At the LAK on r2SCAN geometries level, an O atom (bonded to 2 In and 1 Ga; 3.67 Å from the defect) at an O vacancy holding one H (charge +1; as H on metal; the missing O was bonded to 2 Ga and 1 Zn; nearest metals Ga at 1.7 Å, Zn at 1.8 Å, Ga at 2.8 Å, Zn at 3.4 Å and Ga at 3.7 Å) in a-InGaZnO4 at a low density of 5.24 g/cm³ (remark: such values missed their lab check; a learned potential made the glass; the structure isn't a minimum in HSE06; includes a lasting rearrangement of the glass) shows a nuclear quadrupole coupling constant C_Q of ¹⁷O of 4.48 MHz.
According to HSE06 on r2SCAN geometries, an O atom (bonded to 1 Ga and 2 Zn; 2.85 Å from the defect) at an O vacancy holding one H (charge -1; as H on metal; the missing O was bonded to 1 Ga and 2 Zn; nearest metals Ga at 1.5 Å, Zn at 1.7 Å, Zn at 1.8 Å, Zn at 2.7 Å and Ga at 3.3 Å) in amorphous indium gallium zinc oxide with an atomic ratio of In:Ga:Zn = 1:3:6 (remark: such values missed their lab check; a learned potential made the glass; metals trap two of the electrons, and in HSE06 such forms are almost never as stable as charge +1) has a nuclear quadrupole coupling constant C_Q of ¹⁷O of 4.39 MHz.
According to r2SCAN, an O atom (bonded to 1 In and 3 Zn; 3.25 Å from the defect) at an O vacancy holding one H (charge +1; as H on metal; the missing O was bonded to 4 Zn; nearest metals Zn at 2.0 Å, Zn at 2.1 Å, Zn at 2.2 Å, Zn at 2.6 Å and Zn at 3.6 Å) in non-crystalline In-Zn oxide of metal composition In:Zn = 1:5 (remark: such values missed their lab check; a learned potential made the glass; includes a lasting rearrangement of the glass) has a nuclear quadrupole coupling constant C_Q of ¹⁷O of 3.28 MHz and an electric-field-gradient (EFG) asymmetry η of 0.49.
According to r2SCAN, an O atom (bonded to 3 Ga; 3.59 Å from the defect) at interstitial H (charge +1; as a hydroxyl; nearest metals Ga at 2.6 Å, Zn at 2.6 Å, Ga at 2.6 Å, Ga at 2.9 Å and Ga at 3.3 Å) in amorphous indium gallium zinc oxide with an atomic ratio of In:Ga:Zn = 2:3:1 (remark: such values missed their lab check; a learned potential made the glass) has a nuclear quadrupole coupling constant C_Q of ¹⁷O of 5.40 MHz and an electric-field-gradient (EFG) asymmetry η of 0.18.
According to r2SCAN with semicore states, an O atom (bonded to 3 In at 2.10 to 2.15 Å) in amorphous indium gallium zinc oxide with an atomic ratio of In:Ga:Zn = 4:1:1 (pristine, quenched model 1) (remark: such values missed their lab check; a learned potential made the glass) has a nuclear quadrupole coupling constant C_Q of ¹⁷O of 5.59 MHz.
According to r2SCAN, an O atom (bonded to 1 In, 1 Ga and 2 Zn; 3.74 Å from the defect) at interstitial H (charge -1; as a hydroxyl; nearest metals Zn at 2.4 Å, Zn at 2.5 Å, Ga at 2.5 Å, Ga at 2.8 Å and In at 3.2 Å) in amorphous indium gallium zinc oxide with an atomic ratio of In:Ga:Zn = 1:1:4 (remark: such values missed their lab check; a learned potential made the glass; it may ionize in a larger cell; metals trap two of the electrons, and in HSE06 such forms are almost never as stable as charge +1; includes a lasting rearrangement of the glass) has a nuclear quadrupole coupling constant C_Q of ¹⁷O of 2.00 MHz and an electric-field-gradient (EFG) asymmetry η of 0.41.
According to r2SCAN, an O atom (bonded to 3 In and 1 Zn at 1.95 to 2.36 Å) in amorphous In-Ga-Zn oxide (In:Ga:Zn = 3:1:2) (defect-free, quenched sample 4) (remark: such values missed their lab check; a learned potential made the glass) has a nuclear quadrupole coupling constant C_Q of ¹⁷O of 3.31 MHz and an electric-field-gradient (EFG) asymmetry η of 0.52.
At the r2SCAN level, an O atom (bonded to 4 In; 3.93 Å from the defect) at an O vacancy (charge 0; the missing O was bonded to 4 In; nearest metals In at 2.0 Å, In at 2.0 Å, In at 2.5 Å, In at 3.0 Å and Zn at 3.4 Å) in amorphous indium gallium zinc oxide with an atomic ratio of In:Ga:Zn = 10:1:1 (remark: such values missed their lab check; a learned potential made the glass; it may ionize in a larger cell) shows a nuclear quadrupole coupling constant C_Q of ¹⁷O of -2.06 MHz and an electric-field-gradient (EFG) asymmetry η of 0.79.
At the LAK on r2SCAN geometries level, an O atom (bonded to 1 Ga and 2 Zn at 1.84 to 2.03 Å) in amorphous Ga-Zn oxide (Ga:Zn = 1:1) (defect-free, quenched sample 1) (remark: such values missed their lab check; a learned potential made the glass) shows a nuclear quadrupole coupling constant C_Q of ¹⁷O of 3.37 MHz.
At the LAK on r2SCAN geometries level, an O atom (bonded to 1 In and 2 Ga; 3.04 Å from the defect) at an O vacancy (charge 0; the missing O was bonded to 1 In and 2 Ga; nearest metals Ga at 1.6 Å, In at 1.6 Å, Ga at 2.7 Å, Ga at 3.0 Å and In at 3.2 Å) in amorphous In-Ga oxide (In:Ga = 1:1) (remark: such values missed their lab check; a learned potential made the glass; the sign means little, as η is near 1) shows a nuclear quadrupole coupling constant C_Q of ¹⁷O of 3.28 MHz.
At the r2SCAN with semicore states level, an O atom (bonded to 3 In and 1 Ga at 1.87 to 2.45 Å) in non-crystalline In-Ga oxide of metal composition In:Ga = 3:1 (pristine, quenched model 2) (remark: such values missed their lab check; a learned potential made the glass) shows a nuclear quadrupole coupling constant C_Q of ¹⁷O of 2.54 MHz.
At the HSE06 on r2SCAN geometries level, an O atom (bonded to 3 In and 1 Ga; 2.71 Å from the defect) at interstitial H (charge -1; as H on metal; nearest metals Ga at 1.5 Å, Ga at 2.6 Å, Ga at 2.9 Å, In at 2.9 Å and In at 3.3 Å) in non-crystalline In-Ga oxide of metal composition In:Ga = 2:1 (remark: such values missed their lab check; a learned potential made the glass; usually not the lowest form at this charge; includes a lasting rearrangement of the glass) shows a nuclear quadrupole coupling constant C_Q of ¹⁷O of 2.06 MHz.
At the r2SCAN level, an O atom (bonded to 3 In and 1 Zn; 2.88 Å from the defect) at interstitial H (charge +1; as a hydroxyl; nearest metals In at 2.4 Å, Zn at 2.5 Å, In at 2.6 Å, Zn at 2.9 Å and In at 3.2 Å) in non-crystalline In-Zn oxide of metal composition In:Zn = 5:1 (remark: such values missed their lab check; a learned potential made the glass) shows a nuclear quadrupole coupling constant C_Q of ¹⁷O of 1.48 MHz and an electric-field-gradient (EFG) asymmetry η of 0.40.
At the r2SCAN level, an O atom (bonded to 1 In, 2 Ga and 1 Zn; 2.79 Å from the defect) at interstitial H (charge -1; as H on metal; nearest metals In at 1.8 Å, Ga at 2.7 Å, Ga at 2.7 Å, Zn at 2.8 Å and Zn at 2.9 Å) in amorphous In-Ga-Zn oxide (In:Ga:Zn = 1:3:2) (remark: such values missed their lab check; a learned potential made the glass; usually not the lowest form at this charge) shows a nuclear quadrupole coupling constant C_Q of ¹⁷O of -2.31 MHz and an electric-field-gradient (EFG) asymmetry η of 0.31.
According to HSE06 on r2SCAN geometries, an O atom (bonded to 4 Zn at 1.89 to 2.10 Å) in amorphous indium gallium zinc oxide with an atomic ratio of In:Ga:Zn = 1:1:2 (pristine, quenched model 6) (remark: such values missed their lab check; a learned potential made the glass) has a nuclear quadrupole coupling constant C_Q of ¹⁷O of -2.19 MHz.
At the r2SCAN with semicore states level, an O atom (bonded to 3 Ga at 1.83 to 2.08 Å) in amorphous In-Ga-Zn oxide (In:Ga:Zn = 1:2:1) (defect-free, quenched sample 2) (remark: such values missed their lab check; a learned potential made the glass) shows a nuclear quadrupole coupling constant C_Q of ¹⁷O of 5.54 MHz.